Simulation summary

gaseous HfCp2F, name: bis(cyclopentadienyl)fluorohafnium by ωB97X-D3(BJ) → smallest hafnium–carbon internuclear separation (central atom to ligand) 2.457 Å, longest Hf–C distance from the central atom to a ligand 2.504 Å, distance between Hf and F 1.953 Å, angle subtended at Hf by the centres of the cyclopentadienyl rings 135 °, Cp(centroid)–Hf–F 113 °
gaseous HfCpMe3⁻, doublet, anion of: (cyclopentadienyl)trimethylhafnium by ωB97X-D3(BJ) (remark: the ion is at best metastable) → smallest hafnium–carbon internuclear separation (central atom to ligand) 2.307 Å, longest Hf–C distance from the central atom to a ligand 2.612 Å, C-Hf-C bond angle (min.) 89 °, ∠(C–Hf–C)_max 117 °, minimum carbon–hafnium–cyclopentadienyl angle 108 °, maximum C–Hf–Cp_cent angle 144 °
gaseous Hf(MeCp)Me(OMe)⁻, singlet, anion of: methoxo(methyl)(methylcyclopentadienyl)hafnium by ωB97X-D3(BJ) (remark: more diffuse functions might bind the anion more) → smallest hafnium–carbon internuclear separation (central atom to ligand) 2.286 Å, longest Hf–C distance from the central atom to a ligand 2.597 Å, distance between Hf and O 1.959 Å, C-Hf-MeCp angle 110 degrees, θ(C–Hf–O) 113 °, MeCp-Hf-O angle 137 degrees
gaseous [Hf(vinyl)4]2 by PBE0-D3(BJ) → shortest Hf-C bond in the coordination sphere of the central atom 2.175 Å, maximum Hf-C distance between the central atom and its ligands 3.045 Å, q(Hf) of the central atom, IAO 1.29 e, central-atom Hf charge from Bader charge analysis 2.31 e, spacing between the two central atoms 3.271 Å
gaseous HfCpH3, name: (cyclopentadienyl)trihydridohafnium by ωB97X-D3(BJ) → smallest hafnium–carbon internuclear separation (central atom to ligand) 2.477 Å, longest Hf–C distance from the central atom to a ligand 2.487 Å, distance between the central Hf atom and a coordinating H atom 1.869 Å, min ∠(Cp–Hf–H) 109 °, largest Cg–Hf–H angle (Cg = Cp ring centroid) 110 °, H-Hf-H bond angle (min.) 109 °
gaseous Hf(MeCp)Cl3 by PBE0-D3(BJ) → shortest Hf-C bond in the coordination sphere of the central atom 2.462 Å, maximum Hf-C distance between the central atom and its ligands 2.483 Å, d_Hf-Cl (central atom-ligand bond) 2.338 Å, q(Hf) of the central atom, IAO 1.23 e, central-atom Hf charge from Bader charge analysis 2.35 e
gaseous HfCp2H2⁺, doublet, rearranged, cation of: bis(cyclopentadienyl)dihydridohafnium by ωB97X-D3(BJ) → shortest d(Hf–C) 2.413 Å, shortest d(Hf–H) 2.058 Å
gaseous HfCp2(OtBu)2 by PBE0-D3(BJ) → shortest Hf-C bond in the coordination sphere of the central atom 2.550 Å, maximum Hf-C distance between the central atom and its ligands 2.570 Å, d_Hf-O (central atom-ligand bond) 1.927 Å, q(Hf) of the central atom, IAO 1.42 e, central-atom Hf charge from Bader charge analysis 2.46 e
gaseous HfCp(NMe2)2⁻, singlet, anion of: (cyclopentadienyl)bis(dimethylamido)hafnium by ωB97X-D3(BJ) (remark: more diffuse functions might bind the anion more; the ion is at best metastable) → smallest hafnium–carbon internuclear separation (central atom to ligand) 2.392 Å, longest Hf–C distance from the central atom to a ligand 2.604 Å, distance between the central Hf atom and a coordinating N atom 2.096 Å, min ∠(Cp–Hf–N) 115 °, largest Cg–Hf–N angle (Cg = Cp ring centroid) 130 °, ∠N–Hf–N 115 °
gaseous HfCp(NMe2), name: (cyclopentadienyl)(dimethylamido)hafnium by ωB97X-D3(BJ) → smallest hafnium–carbon internuclear separation (central atom to ligand) 2.531 Å, longest Hf–C distance from the central atom to a ligand 2.563 Å, distance between Hf and N 2.039 Å, Cp(centroid)–Hf–N 178 °
gaseous HfCp2I2 by PBE0-D3(BJ) → shortest Hf-C bond in the coordination sphere of the central atom 2.464 Å, maximum Hf-C distance between the central atom and its ligands 2.515 Å, d_Hf-I (central atom-ligand bond) 2.798 Å, q(Hf) of the central atom, IAO 1.04 e, central-atom Hf charge from Bader charge analysis 2.10 e
gaseous Hf(MeCp)(OH)3 by PBE0-D3(BJ) → shortest Hf-C bond in the coordination sphere of the central atom 2.506 Å, maximum Hf-C distance between the central atom and its ligands 2.547 Å, shortest Hf-O bond in the coordination sphere of the central atom 1.934 Å, maximum Hf-O distance between the central atom and its ligands 1.963 Å, q(Hf) of the central atom, IAO 1.56 e, central-atom Hf charge from Bader charge analysis 2.58 e